formula	space group	functional	magnetic moment [μB per atom]
Co₂Pt₂Zn	I4/mmm	r²SCAN	0.00
In₆WO₁₂	R-3	r²SCAN	0.00
KBF₄	Cmcm	r2SCAN0	0.00
CsYS₂	R3m	HSE	0.00